DFT results

| Formula | Case | Functional | Remark | Result |
|---|---|---|---|---|
| low-density a-InGaZnO4 (ρ = 5.53 g/cm³) | 13 O atoms (those within 4 Å of the defect) at an O vacancy holding one H (charge -1; as H on metal; the missing O was bonded to 2 In and 1 Ga; nearest metals In at 1.4 Å, In at 2.1 Å, Ga at 2.7 Å, Ga at 3.2 Å and Zn at 3.2 Å) | r²SCAN | not checked against measurements; a learned potential made the glass; it may ionize in a larger cell; metals trap two of the electrons, and in HSE06 such forms are almost never as stable as charge +1; without the cell's charged background, about 0.2 eV higher per unit of positive charge | average defect-induced change in the initial-state O 1s binding energy of the same atoms -0.13 eV |
| bilayer of a-Y2O3 on top of a-SiO2 | model's 17 O atoms bonded to two Y and one Si in the amorphous SiO2 in a stack | PBEsol on HSE06 geometries | atoms' shifts narrowly missed their lab check; one small model of the interface; includes this model's interface dipole | mean initial-state ΔBE(O 1s) relative to the a-Y2O3 interior average 0.49 eV; min. initial-state O 1s CLS (vs. a-Y2O3 interior average) -0.08 eV; maximum initial-state O 1s core-level shift relative to the mean line inside the amorphous Y2O3 0.92 eV |